First-principles data

Task: estimate the r2SCAN result for Ba3Ru2O7 (space group I4/mmm, No. 139).
Answer: reflectance (λ = 450 nm) 22 %, reflectance (λ = 550 nm) 16 %, reflectance (λ = 633 nm) 11 % and reflectance (λ = 650 nm) 10 %

Task: estimate the r2SCAN result for Ca4MgGa2 (space group R-3m).
Answer: reflectance (λ = 450 nm) 58 %, reflectance (λ = 550 nm) 45 %, reflectance (λ = 633 nm) 49 % and reflectance (λ = 650 nm) 52 %

Q: What does r2SCAN give for LaRhPdSnAs (space group P4/nmm)?
A: The reflectance (λ = 450 nm) is 38 %, the reflectance (λ = 550 nm) is 43 %, the reflectance (λ = 633 nm) is 49 % and the reflectance (λ = 650 nm) is 50 %.

Task: estimate the r2SCAN result for ZrTi2Ru (space group Immm, No. 71).
Answer: reflectance (λ = 450 nm) 55 %, reflectance (λ = 550 nm) 58 %, reflectance (λ = 633 nm) 59 % and reflectance (λ = 650 nm) 59 %

Task: estimate the r2SCAN result for NbRh3Al2 (space group P4/mmm).
Answer: reflectance (λ = 450 nm) 49 %, reflectance (λ = 550 nm) 57 %, reflectance (λ = 633 nm) 53 % and reflectance (λ = 650 nm) 53 %

Task: estimate the r2SCAN result for Cu2ZnSnSe3S (space group Cm, No. 8).
Answer: reflectance (λ = 450 nm) 24 %, reflectance (λ = 550 nm) 26 %, reflectance (λ = 633 nm) 25 % and reflectance (λ = 650 nm) 25 %

Task: estimate the r2SCAN result for Y2IrZn16 (space group R3m, No. 160).
Answer: reflectance (λ = 450 nm) 58 %, reflectance (λ = 550 nm) 56 %, reflectance (λ = 633 nm) 59 % and reflectance (λ = 650 nm) 61 %

Q: What does r2SCAN give for RbCu4S3 (space group P4/mmm, No. 123)?
A: The reflectance (λ = 450 nm) is 17 %, the reflectance (λ = 550 nm) is 22 %, the reflectance (λ = 633 nm) is 15 % and the reflectance (λ = 650 nm) is 13 %.